* alpha-quartz silicon(IV) oxide, technetium replacing silicon, charge 0, spin 1/2, about C2 symmetry, nucleus: O with 1 Si at 1.62 Å and 1 Tc at 1.86 Å, 1.86 Å from the atom with the most spin, mean of 2 alike: HSE06 (remark: the ground state is unsure) ¹⁷O principal hyperfine coupling constant (smallest in magnitude) 2.76 MHz, ¹⁷O HFC principal value A_ii (second largest in magnitude) 9.24 MHz, largest-magnitude principal value of the ¹⁷O hyperfine tensor -26.2 MHz, core-polarisation term of the isotropic ¹⁷O HFCC 5.64 MHz
* amorphous In-Ga oxide (In:Ga = 1:2), O atom (bonded to 2 In and 2 Ga; 3.26 Å from the defect) at an O vacancy holding one H (charge +1; as H on metal; the missing O was bonded to 1 In and 2 Ga; nearest metals Ga at 1.7 Å, In at 2.2 Å, Ga at 2.4 Å, In at 3.2 Å and Ga at 3.6 Å): HSE06 on r2SCAN geometries (remark: such values missed their lab check; a learned potential made the glass) ¹⁷O quadrupolar coupling constant C_Q 3.25 MHz
* SnO2 glass, one N2 molecule, site of lowest insertion energy in one supercell, nearest atom of the unperturbed glass 1.36 Å from its center, tightest contact N–O 2.38 Å: r2SCAN+rVV10 (remark: not checked against measurements; a learned potential made the glass; bonds of the glass change; for the intact gas, which may also react with the glass) energy of solution from the gas phase (negative if energetically favourable) 1.52 eV, zero-point energy correction to the solution energy 0.07 eV
* reaction Mo(C6H6)2* + O* → Mo(cyclo[CCHCHCHCHCH])(C6H6)* + OH* on Mo(110) precovered with 9.1 O per nm², A = 1.75 nm²: harmonic transition-state theory on r2SCAN+rVV10//rev-vdW-DF2 (remark: the same calculation in rev-vdW-DF2 missed its lab check on clean surfaces' barriers; the barrier may be far too high, as the path may not begin at the reactant's lowest pose; may be too fast, as any rise to the separated fragments isn't counted) lg(k_f/s⁻¹) at 200 °C, site-normalised, unit coverages -4.5, lg(k_f/s⁻¹) at 300 °C, site-normalised, unit coverages -1.5, lg(k_f/s⁻¹) at 400 °C, site-normalised, unit coverages 0.7
* gas-phase reaction Zr(N(CH3)2)4 + H → Zr(CH3NCH2)(N(CH3)2)3 + H2: PW6B95-D3(BJ)//ωB97X-D3(BJ) (remark: the same calculation in ωB97M-V missed its lab check on transition metals' reaction enthalpies) Δ_rH(298 K) -74.3 kJ mol⁻¹
* clean W(110), C atom (bonded to 3 H and C) of intact adsorbed BuNH2, at a coverage of 0.88/nm²: RPBE ΔSCF on r2SCAN+rVV10 geometries (remark: not checked against measurements; the hole is probably overscreened in this small cell) core-level C 1s binding-energy shift (relative to C bonded to 3 H and C in gaseous BuNH2, after adding the adsorbate-free surface's work function) -0.94 eV
* reaction in water of the OH⁻ anion with the silicon nitride model compound Si(OH)3-NHSiH3 to break the Si–N bond, with 2 extra explicit water molecules and 1 M etchant, via an associative route other than the lowest route identified: PBE0-D3(BJ)/SMD//B3LYP-D4 (remark: this method missed its lab check; ωB97M-V's Si-N barriers are far below those from measured etch rates) largest free energy barrier at 25 °C measured from the reactants or any preceding minimum 61.0 kJ mol⁻¹
* β-gallium sesquioxide (C2/m), tellurium replacing oxygen, charge +1, spin 1/2, on the O site with 3 Ga at a mean 1.91 Å, about Cs symmetry, nucleus: Te with 4 Ga at 2.51 to 3.11 Å and 2 O at 2.74 Å, part of the defect and with the most spin: DD-PBE0 on HSE06 geometries (remark: this charge is never the stable one) net spin within the atom's Voronoi cell 0.562 electrons
* nitrogen on the oxygen site near the interface of a-Al2O3 on a-InGaZn4O7, 6.4 Å deep in the a-InGaZn4O7 layer measured from interface 1, bonded to 1 Ga, 1 In and 2 Zn: r2SCAN (remark: one site in one model; a metastable level in HSE06; the glass itself may hold the carrier; a nearby site is lower; a lower state of another sort isn't counted; includes a wider rearrangement of the stack; not converged with the cell's size; the same calculation in HSE06 missed its lab check) Fermi level above the amorphous InGaZn4O7 VBM at which charge states +5 and +4 have equal formation energy 0.56 eV, Fermi level above the amorphous InGaZn4O7 VBM at which charge states +5 and +3 have equal formation energy 0.27 eV
* sulfur substituting for silicon with added hydrogen close to the interface between Si4O5N2 and Si(001), 2.9 Å deep in Si, measured from interface 1: HISS (remark: one site in one model; not checked against measurements) binding energy of H relative to a free H atom (positive if bound), charge state +1 before and after binding 3.07 eV, binding energy of H relative to a free H atom (positive if bound), charge state 0 before and after binding 2.92 eV, energy required to remove H as a free atom with E_F at the top of the Si valence band 2.70 eV, H detachment energy to a free atom (electron chemical potential at Si midgap, positive if bound) 3.07 eV, binding energy relative to an isolated H atom with the Fermi level at the Si conduction band minimum (positive = bound) 2.92 eV
* non-crystalline In–Ga–Zn oxide with [In]:[Ga]:[Zn] = 3:1:2, hydroxyl's O at an O vacancy holding two H (charge +2): r2SCAN (remark: such values missed their lab check; a learned potential made the glass; some sites include a lasting rearrangement of the glass) mean magnitude of the ¹⁷O quadrupolar coupling constant C_Q over 7 sites 5.20 MHz, minimum absolute nuclear quadrupole coupling constant C_Q of oxygen-17 among 7 sites 3.10 MHz, greatest magnitude of C_Q = e²qQ/h for ¹⁷O among 7 sites 6.57 MHz, site-to-site variation in the absolute ¹⁷O quadrupole coupling constant C_Q (1σ, 7 sites) 1.24 MHz
* rearranged form of bare monoclinic HfO2(001), then modified (added HCl: 0.9 per nm²), recoil ejection of H from the surface, individual trajectory of hydrogen recoiling perpendicularly outward from the very top of the slab, initial kinetic energy 5.566 eV, 1 H–O bond to the surface, 0 K, 1.06 nm² cell: r2SCAN molecular dynamics potential energy gain after 1.82 fs 2.54 eV, potential energy gain after 4.69 fs 4.58 eV, potential energy gain after 9.85 fs 5.19 eV, potential energy gain after 17.45 fs 5.34 eV
* trisilylamine adsorbed on bare Ti(0001), coverage 0.84 per nm², reacted: split into Si3NH3 (on Ti) and 6 × H (on Ti), 6 Si-H bonds opened: vdW-DF2 (remark: the same calculation in r2SCAN+rVV10 missed its lab check) reaction energy for chemisorption from the gas, with reaction at the surface (negative = exothermic) -7.15 eV
* cubic aluminium arsenide (AlAs) (F-43m), under equibiaxial tensile strain in the (110) plane, relaxed along the normal: r2SCAN initial biaxial modulus 162 GPa
* amorphous In-Ga-Zn oxide (In:Ga:Zn = 3:1:1), O atom (bonded to 4 In; 2.92 Å from the defect) at interstitial H (charge +1; as a hydroxyl; nearest metals In at 2.5 Å, Ga at 2.6 Å, Zn at 2.6 Å, In at 2.6 Å and In at 2.7 Å): r2SCAN (remark: such values missed their lab check; a learned potential made the glass) ¹⁷O quadrupolar coupling constant C_Q 2.19 MHz, quadrupolar asymmetry 0.28
* monolayer NbOI2 in the NbOI2-type structure, at +2% strain along the halogen-bridged axis with the other axis held, in a form with the cell's two metals shifted opposite ways, on the polar form's lattice: r2SCAN+rVV10 (remark: not checked against measurements) relative energy (polar phase set to zero) 3.22 meV per 8-atom cell
* InMe3 adsorbed on bare α-Al2O3(1-102), molecular adsorption, coverage 0.82 nm⁻²: r2SCAN+rVV10 shortest bond from adsorbate In to surface O 2.16 Å, shortest bond from adsorbate C to surface Al 2.13 Å, largest change in In-C bond length on adsorption 0.240 Å, largest change in C-H bond length on adsorption 0.011 Å
* V_Ga near the Al2O3/In0.5Ga0.5As(110) interface, In0.5Ga0.5As side of interface 1 (upper (110) face, against Al2O3), 1.0 Å deep, coordinated by 3 As + 1 O: HSE06 (remark: one site in one model; the carrier is trapped on other atoms nearby; this method missed its lab check) isotropic In-115 hyperfine coupling constant of the atom with the largest spin density, charge state -2 4835.5 MHz
* sinoite (disilicon dinitride oxide), oxygen on the nitrogen site, spin magnetic moments of 1 and 0 μB in charge states 0 and -1, respectively, metastable in charge state -1: HISS (remark: one charge is never the lowest (negative U); such values missed their lab check) emission bandwidth at 0 K for hole capture by a center of charge -1 0.72 eV
* non-crystalline In–Ga–Zn oxide with [In]:[Ga]:[Zn] = 2:1:3, O atom (neighbours In at 2.13 Å (which has 5 O), In at 2.16 Å (5 O), In at 2.23 Å (6 O), In at 2.27 Å (6 O); 2.84 Å from the defect) at an O vacancy (charge 0; the missing O was bonded to 1 In, 1 Ga and 1 Zn; nearest metals Ga at 1.7 Å, Zn at 1.7 Å, In at 2.2 Å, In at 3.0 Å and Zn at 3.3 Å): r2SCAN ΔSCF (remark: not checked against measurements; a learned potential made the glass) O 1s core-level binding energy shift relative to the O average in the defect-free film 0.00 eV
* SiCl(CH2)(CH3)2 + HBr abstraction channel of the gas-phase Br + SiCl(CH3)3 reaction: PBE0-D3(BJ)//ωB97X-D3(BJ) (remark: the same calculation in ωB97M-V missed its lab check on activation energies; the saddle lies below the separated products; a lower saddle may exist) enthalpy of the doublet transition state relative to the separated reactants at 298 K 38.1 kJ mol⁻¹
* reaction SiH3CH3* → CH3* + SiH3* on Co/Si-terminated CoSi(100) precovered with 3.2 Me-amd per nm², 1.56 nm² cell, Me-amd: N,N'-dimethylacetamidinate: RPBE//rev-vdW-DF2 (remark: the layer has a lower arrangement that the search missed; the clean surface was searched harder than the layer; the clean surface's cell may differ in width; the clean surface's value is doubtful) ΔΔE_TS (covered − clean, each vs. gas phase) 1.90 eV
* aqueous conversion of [MoO(C3H2O4)(H2O)3] (distorted octahedral, singlet, ligand bound by 2 carboxyl O) to [MoO(C3H2O4)(H2O)2] (square pyramidal, singlet, ligand bound by 2 carboxyl O), balanced by liquid water; ligand, in any protonation state: malonate: PBE0-D3(BJ)/SMD//B3LYP-D4 with no outer waters (remark: not checked against measurements) standard free energy change ΔG° at 25 °C 0.4 kJ mol⁻¹
* hafnium zirconate (HfZrO4) (Pc), fluorine–nitrogen defect pair (F_O–N_O), polar orthorhombic phase, Hf and Zr in alternate (001) planes, charge -1, spin 1/2, on the O site with 1 Hf and 2 Zr at a mean 2.11 Å and the O site with 2 Hf and 2 Zr at a mean 2.19 Å, about C1 symmetry, nucleus: F with 2 Zr at 2.17 to 2.33 Å and 1 Hf at 2.25 Å, part of the defect, 2.17 Å from the atom with the most spin: HSE06 net spin within the atom's Voronoi cell 0.018 electrons, spin-up minus spin-down p occupation in the atom's PAW sphere 0.001 electrons